First-principles data

harmonic transition-state theory on optB88-vdW//rev-vdW-DF2 run on elementary step cyclo[CH(SiCl)CHCHCHCH]* → c-C5H5* + SiCl* on the silicon-terminated tetragonal MoSi2(112) surface (remark: the same calculation in rev-vdW-DF2 missed its lab check on barriers; the surface itself rearranges) finished: log10 of the forward rate constant in s⁻¹ (200 °C) = 5.0, log10 of the forward rate constant in s⁻¹ (300 °C) = 6.6, log10 of the forward rate constant in s⁻¹ (400 °C) = 7.7
ωB97M-V on a saddle from the learned potential OrbMol-v2 run on gas-phase oxidative addition Rh(MeCp) + H2 → RhH2(MeCp) (remark: not checked against measurements; DFT didn't confirm this saddle) finished: transition-state electronic energy relative to the separated reactants (triplet path, step 1 of 2) = -3.2 kJ/mol, transition-state electronic energy relative to the separated reactants (triplet path, step 2 of 2) = -46.0 kJ/mol